First-principles data

compound, space group, system, functional, remark, result
B1 MgO, -, substitutional scandium on the magnesium site complexed with the hydrogen interstitial, r²SCAN, -, (2+/0) thermodynamic transition level above the valence band edge 3.15 eV
HgGa4P4Se, R3m, "Si on Ga's site, site 3a at 0 0 0.8", DD-RSH-CAM, -, (1+/0) thermodynamic transition level above the valence band edge 1.75 eV; (1+/0) thermodynamic transition level below the conduction band edge 0.00 eV
m-HfO₂, -, substitutional carbon on the oxygen site complexed with substitutional magnesium on the hafnium site, PBE0, -, (2+/1+) thermodynamic transition level above the valence band edge 3.83 eV; (1+/0) thermodynamic transition level above the valence band edge 3.91 eV; (0/2−) thermodynamic transition level above the valence band edge 4.11 eV; (2−/4−) thermodynamic transition level above the valence band edge 4.30 eV
A-La₂O₃, -, substitutional germanium on the lanthanum site complexed with substitutional germanium on the lanthanum site, PBE0, the host may rearrange around Ge_La–Ge_La(+3), (3+/2+) thermodynamic transition level above the valence band edge 1.05 eV
clinocervantite (SbO₂), -, "oxygen vacancy, 8f site, fractional coordinates 0.19, 0.45, 0.68", DD-RSH-CAM, -, (2+/0) thermodynamic transition level above the valence band edge 2.30 eV; (2+/0) thermodynamic transition level below the conduction band edge 1.94 eV; (0/1−) thermodynamic transition level above the valence band edge 2.91 eV; (0/1−) thermodynamic transition level below the conduction band edge 1.33 eV; (1−/2−) thermodynamic transition level above the valence band edge 2.96 eV; (1−/2−) thermodynamic transition level below the conduction band edge 1.28 eV
wurtzite CdSe, P6₃mc, cadmium vacancy, HSE, further charges may be stable, (2+/0) thermodynamic transition level above the valence band edge 0.52 eV; (2+/0) thermodynamic transition level below the conduction band edge 1.06 eV; (0/2−) thermodynamic transition level above the valence band edge 0.74 eV; (0/2−) thermodynamic transition level below the conduction band edge 0.85 eV
Ta₂Pt₃Se₈, Pbam, "substitutional nitrogen on the selenium site, on the 4g position, fractional coordinates 0.03, 0.84, 0", r²SCAN with HSE06 band edges, -, (1+/1−) thermodynamic transition level above the valence band edge 0.23 eV; (1+/1−) thermodynamic transition level below the conduction band edge 0.94 eV
θ-Al₂O₃, -, native oxygen interstitial, HSE, further charges may be stable, (0/2−) thermodynamic transition level above the valence band edge 3.29 eV; (0/2−) thermodynamic transition level below the conduction band edge 3.30 eV
sphalerite ZnSe, -, substitutional indium on the zinc site complexed with the hydrogen interstitial, r²SCAN, -, (2+/0) thermodynamic transition level above the valence band edge 0.68 eV
K₃(SeO₄)F, I4/mcm, "substitutional barium on the potassium site, site 4a: 0 0 0.25", HSE, further charges may be stable, (1+/1−) thermodynamic transition level above the valence band edge 5.26 eV; (1+/1−) thermodynamic transition level below the conduction band edge 0.95 eV
BaSiF₆, R-3m, substitutional phosphorus on the silicon site, HSE, -, (1+/1−) thermodynamic transition level above the valence band edge 6.83 eV; (1+/1−) thermodynamic transition level below the conduction band edge 3.33 eV
La₃ZnAlS₇, P6₃, zinc vacancy, DD-RSH-CAM, further charges may be stable, (2+/0) thermodynamic transition level above the valence band edge 1.06 eV; (2+/0) thermodynamic transition level below the conduction band edge 2.63 eV; (0/2−) thermodynamic transition level above the valence band edge 1.27 eV; (0/2−) thermodynamic transition level below the conduction band edge 2.42 eV
MgHgZn₂Se₄, I-42m, mercury vacancy, r²SCAN+rVV10 with HSE06 band edges, further charges may be stable, (1−/2−) thermodynamic transition level above the valence band edge 1.04 eV; (1−/2−) thermodynamic transition level below the conduction band edge 0.94 eV
Y(SeO₃)F, P2₁/m, "oxygen vacancy, 2e site (0.08, 0.25, 0.48)", HSE, -, (2+/1+) thermodynamic transition level above the valence band edge 1.40 eV; (2+/1+) thermodynamic transition level below the conduction band edge 4.10 eV; (1+/0) thermodynamic transition level above the valence band edge 2.07 eV; (1+/0) thermodynamic transition level below the conduction band edge 3.43 eV
Zn2P2S6, C2/m, "S vacancy, site 8j at 0.25 0.33 0.25", DD-RSH-CAM, -, (2+/0) thermodynamic transition level above the valence band edge 0.52 eV; (2+/0) thermodynamic transition level below the conduction band edge 3.19 eV
Sc2GeTe4, C2/m, interstitial H, DD-RSH-CAM, -, (1+/1−) thermodynamic transition level above the valence band edge 0.29 eV; (1+/1−) thermodynamic transition level below the conduction band edge 0.47 eV
Ti₃W(PO₄)₆, R3, "titanium vacancy, site 3a: 0 0 0.22", r²SCAN with HSE06 band edges, further charges may be stable, (3+/2+) thermodynamic transition level above the valence band edge 1.15 eV; (3+/2+) thermodynamic transition level below the conduction band edge 2.79 eV; (2+/1+) thermodynamic transition level above the valence band edge 1.18 eV; (2+/1+) thermodynamic transition level below the conduction band edge 2.75 eV; (0/1−) thermodynamic transition level above the valence band edge 1.55 eV; (0/1−) thermodynamic transition level below the conduction band edge 2.38 eV
BiInTeS₂, P2₁/m, "substitutional fluorine on the sulfur site, 2e site (0.9, 0.25, 0.57)", r²SCAN+rVV10 with HSE06 band edges, -, (1+/1−) thermodynamic transition level above the valence band edge 1.41 eV; (1+/1−) thermodynamic transition level below the conduction band edge 0.20 eV
AgZnInTe₃, Cm, substitutional promethium on the silver site, r²SCAN+rVV10 with HSE06 band edges, further charges may be stable; 4f levels left out, (2+/0) thermodynamic transition level above the valence band edge 0.77 eV; (2+/0) thermodynamic transition level below the conduction band edge 0.25 eV
Na₂BeSiO₄, P2₁/c, silicon antisite on the beryllium site, r²SCAN with HSE06 band edges, further charges may be stable, (2+/0) thermodynamic transition level above the valence band edge 4.56 eV; (2+/0) thermodynamic transition level below the conduction band edge 1.96 eV
WMoSe2S2, P-6m2, N on S's site, r²SCAN+rVV10 with HSE06 band edges, -, (0/1−) thermodynamic transition level above the valence band edge 0.09 eV; (0/1−) thermodynamic transition level below the conduction band edge 1.17 eV
witherite (BaCO3), Pnma, "O vacancy, site 8d at 0.08 0.04 0.82", HSE, -, (2+/1+) thermodynamic transition level above the valence band edge 1.64 eV; (2+/1+) thermodynamic transition level below the conduction band edge 4.64 eV; (1+/0) thermodynamic transition level above the valence band edge 2.58 eV; (1+/0) thermodynamic transition level below the conduction band edge 3.69 eV; (0/1−) thermodynamic transition level above the valence band edge 6.06 eV; (0/1−) thermodynamic transition level below the conduction band edge 0.21 eV
CuHg₂InS₄, Pmn2₁, "substitutional fluorine on the sulfur site, site 2a: 0 0.16 0.65", r²SCAN with HSE06 band edges, -, (1+/0) thermodynamic transition level above the valence band edge 0.72 eV; (1+/0) thermodynamic transition level below the conduction band edge 0.00 eV
α-PbO2-type GeO₂, -, substitutional nitrogen on the oxygen site, HSE, -, (0/1−) thermodynamic transition level above the valence band edge 2.73 eV; (0/1−) thermodynamic transition level below the conduction band edge 1.24 eV
C20H4F10O6, P21/c, "F vacancy, site 4e at 0.1 0.03 0.67", DD-RSH-CAM, -, (1+/0) thermodynamic transition level above the valence band edge 1.43 eV; (1+/0) thermodynamic transition level below the conduction band edge 5.52 eV; (0/1−) thermodynamic transition level above the valence band edge 4.77 eV; (0/1−) thermodynamic transition level below the conduction band edge 2.18 eV
BaSc₂Si₃O₁₀, P2₁/m, barium antisite on the scandium site, HSE, further charges may be stable, (0/1−) thermodynamic transition level above the valence band edge 0.93 eV; (0/1−) thermodynamic transition level below the conduction band edge 5.91 eV
α-quartz SiO2, P3221, Zr on Si's site next to interstitial F, r²SCAN, Zr_Si–F_i can rearrange into a lower defect, (0/1−) thermodynamic transition level above the valence band edge 1.20 eV
NaSmSe₂, R-3m, substitutional zirconium on the samarium site, r²SCAN+rVV10 with HSE06 band edges, further charges may be stable; 4f levels left out, (1+/0) thermodynamic transition level above the valence band edge 2.04 eV; (1+/0) thermodynamic transition level below the conduction band edge 0.50 eV
beta-Ga₂O₃, C2/m, substitutional titanium on the gallium site complexed with substitutional zirconium on the gallium site, r²SCAN, -, (2+/1+) thermodynamic transition level above the valence band edge 2.59 eV
LiGaSi2O6, C2/c, Sn on Ga's site, DD-RSH-CAM, "The perfect crystal gains by a distortion that a defect or a carrier set off in another calculation, so it is probably unstable at 0 K, and these numbers are for the undistorted form", (1+/1−) thermodynamic transition level above the valence band edge 6.70 eV; (1+/1−) thermodynamic transition level below the conduction band edge 2.12 eV
high-temperature monoclinic BiPO₄, -, substitutional tin on the bismuth site, HSE, further charges may be stable, (1+/1−) thermodynamic transition level above the valence band edge 2.43 eV; (1+/1−) thermodynamic transition level below the conduction band edge 2.86 eV
β-NaFeO2-type ZnGeN₂, -, substitutional lithium on the zinc site, DD-RSH-CAM, further charges may be stable, (0/1−) thermodynamic transition level above the valence band edge 0.88 eV; (0/1−) thermodynamic transition level below the conduction band edge 2.88 eV